Simulation summary

formula, symmetry, case, functional, remark, result
dissociation of adsorbed CH3C(C)CH into adsorbed CH3C(C)C and H on Ir(111), -, -, harmonic transition-state theory on r2SCAN+rVV10//rev-vdW-DF2, the same calculation in rev-vdW-DF2 missed its lab check on barriers, log10 of the rate constant of the forward reaction in s⁻¹ at 200 °C 5.5; log10 of the rate constant of the forward reaction in s⁻¹ at 300 °C 6.9; log10 of the rate constant of the forward reaction in s⁻¹ at 400 °C 7.8; log10 of the backward rate constant in site⁻¹ s⁻¹ at 300 °C and unit coverages 8.4
wurtzite GaN with B on 16.7% of the cation sites, -, "(0001) film at -3% biaxial strain, one quasi-random Ga40B8N48 cell, uniform polarization reversal through the layered hexagonal structure", r2SCAN+rVV10, not checked against measurements, switching barrier E_b 465.2 meV per formula unit; end-point energy difference of the switching path (final minus initial) at fixed dopant arrangement 5.0 meV per formula unit
otherwise Cl-covered Si(001)-(2×1) with SB steps (rebonded), -, "reaction CH3* + H* → CH4(g) (recombinative desorption) at two neighbouring rebonded atoms at a step's foot (Si-CH3 and Si-H), 4.73 nm² supercell", HSE06-D3(BJ)//r2SCAN+rVV10 with a CCSD(T) cluster correction, "r2SCAN+rVV10 missed its lab check on barriers; a state with two lone dangling bonds may have a lower, spin-polarized form", forward activation energy 3.30 eV
"amorphous WO3 with 4.1 OH per nm² (a model of tungsten's native oxide), carrying the product of O-H* + MoO2Cl2 → O-MoO2Cl* + HCl", -, "reaction MoO2Cl* + H2 → MoHO2* + HCl, 1.46 nm² cell", rev-vdW-DF2//r2SCAN+rVV10, not checked against measurements; one patch of a glass that a learned potential made; the precursor's own reaction is doubtful, "ΔE_rxn (separated reactants → adsorbed products) 1.02 eV; ΔE, separated reactants → separated products 1.29 eV; net reaction energy with reactants and products at infinite separation and the surface annealed 1.14 eV; E_des of the gaseous product 0.27 eV"
Zr, No. 194, cadmium on a zirconium site at an I2-type (0001) stacking fault, RPBE on r2SCAN geometries, not checked against measurements, "ΔE_seg (site adjacent to the fault plane, nearest position, negative = segregation favored) -0.130 eV; ΔE_seg (most favorable site near the fault, negative = segregation favored) -0.142 eV"
clean Co(0001) surface, -, "F atom (bonded to Mo, and to Co of the surface; one of 3 alike) of intact adsorbed MoF6, surface concentration Γ = 1.19 nm⁻²", PBEsol ΔSCF on r2SCAN+rVV10 geometries, "not checked against measurements; at best metastable, as a reacted form is lower", F 1s binding energy shift relative to F bonded to Mo in gas-phase MoF6 (work function of the adsorbate-free surface added) -3.80 eV
gas-phase dissociative ionization e⁻ + SiMe(vinyl) → SiMe⁺ + C2H3 + 2 e⁻, -, -, B2GP-PLYP-D3(BJ)//ωB97X-D3(BJ), not checked against measurements, thermochemical onset at 0 K 10.58 eV
solid Zn(C10H20N3S2)2 (C10H20N3S2 has SMILES CCN(CC)C(=S)N=C([S-])N(CC)CC), -, "molecular crystal, space group P21/c, Z = 4 in the primitive cell", rev-vdW-DF2, -, mean bond length ⟨d(Zn–S)⟩ 2.318 Å; minimum intermolecular C–H distance 2.57 Å; minimum intermolecular H–H distance 2.08 Å; minimum intermolecular S–H distance 2.83 Å; minimum intermolecular Zn–C distance 4.09 Å